DFT-r2SCAN predicts that NiLaAsO6 (P-6c2) has a ρ_calc of 5.68 g cm⁻³ and an energy of cohesion of 5.16 eV atom⁻¹.
DFT-HSE06 gives SrCsAsSe4 (Pnma) a computed band-gap energy of 2.2 eV.
DFT-r2SCAN predicts that the Zn3CuTa2(11-21) surface (P63/mmc) has a surface formation energy of 2.2 J m⁻².
DFT-r2SCAN predicts that the Sr2AgHg2As3O12(110) surface (I41/acd) (remark: perhaps lowered by a distortion) has a surface formation energy of 1.1 J m⁻².
DFT-r2SCAN gives Al7Si (Fm-3m) an atomic volume of 16 A^3/atom.
DFT-r2SCAN predicts that the (120) surface of PaTa2B3O12 (P-1) has a surface formation energy of 0.7 J m⁻².
Kwant, on bands from HSE06 with spin-orbit coupling predicts that GaZn2SbSe2 (Imm2) (donors: 5, acceptors: 5, bias: 0.3) has a tunnel current density J_tun at a reverse voltage of 0.3 V of 4.6 log₁₀ of A/cm², a tunneling resistance-area product (RA) at zero bias of -4.6 log₁₀ of Ω cm² and a peak forward tunneling current density of 3.1 log₁₀ of A/cm².
DFT-r2SCAN gives the (010) surface of Ge3SiO8 (Cmmm) a surface formation energy of 1.2 J m⁻².
r2SCAN+U predicts that NiCu2O4 (C2/c) has an atomic volume of 10 A^3/atom.
r2SCAN+rVV10 predicts that In2BeS4 (Fd-3m) has a magnetic moment per atom of 0.0 μ_B/atom.
DFT-r2SCAN gives MgGe2O5 (Pnma) an incompressibility of 69 GPa.
DFT-r2SCAN predicts that Ti4V3Co (Im-3m) has a magnetic moment per atom of 0.0 μ_B/atom.
DFT-HSE06 predicts that MgFeGeP3O12 (R3c) (temperature: 300) has a 4ph share of the total scattering rate of heat-carrying phonons at 300 K (HSE06 phonon BTE) of 14.9 % and a HSE06 BTE mean free path Λ_50 at 50% thermal conductivity accumulation at 300 K of 43.9 nm.
DFT-r2SCAN gives Ir3Ru2Mg (P4mm) a ρ_calc of 15.52 g cm⁻³, a decomposition energy (negative if stable) of 114 meV/atom, an energy of cohesion of 6.03 eV atom⁻¹ and a density of states at the Fermi energy of 0.74 per eV per atom.
DFT-r2SCAN predicts that LiYPt2 (Fm-3m) has a ΔH_f of -0.9 eV atom⁻¹.
DFT-PBEsol gives ThRh2Zn (P4/mmm) a magnetic moment per atom of 0.0 μ_B/atom.